Computed values

compound	symmetry	case	functional	result	measured
chalcopyrite ZnGeAs2	-	biaxially strained by +2.4% in the (001) plane	r²SCAN	lowest Γ-point phonon frequency excluding acoustic modes (imaginary reported as negative) 75.53 1/cm	-
Ti6As	P-31m	-	r²SCAN	volumetric mass density 4.635 g cm⁻³; average nearest-neighbour interatomic distance 2.451 angstrom; cell parameter a 5.274 angstrom; c-axis lattice parameter 5.386 angstrom; average As-site bond length (6 nearest neighbors) 2.451 angstrom	-
V2MoFe	Fm-3m	-	r2SCAN+SOC	average DOS within approximately ±0.2 eV of the Fermi level 0.409 states/eV per atom	-
Co3PtN	No. 221	biaxially strained by -1% in the (001) plane	SevenNet-0 (machine-learned potential)	mean atomic volume 10.4 Å³/atom	-
ordered AlP0.25As0.5Sb0.25	No. 115	-	GGA-PBEsol	Debye temperature (elastic) 370.7 K	-
fluorite-type NiSi2	-	shear strain of +2.25% between the [110] and [001] directions	GFN1-xTB (tight binding)	total energy per atom referenced to zero strain 0.640 meV per atom; τ_shear 0.522 GPa	-
HgCd3Se3Te	P3m1	-	r²SCAN	mean atomic volume 30.5 Å³/atom	-
GeSe	No. 156	-	sX-LDA	calculated band gap 0.23 eV	GeSe (orthorhombic): band gap 1.2 eV (approximate value)